Simulation summary

| Compound | Space group | System | Theory | Result |
|---|---|---|---|---|
| In₃Ga₂As₃Sb₂ | R3m | - | r²SCAN | average volume per atom 28.8 Å^3/atom |
| ZrTi₂Ga₄ | I4/mmm | - | r²SCAN | lattice constant a 6.525 Å; c-axis length 5.438 Å |
| MgCuSn | F4̄3m | neutral Bᵢ, 24-atom cell, chemical potentials of the pure elements | PBEsol | formation energy 2.84 eV |
| NiAgAl₂ (010) | C2/m | 5.7 Å thick | vdW-DF | WF 4.07 eV |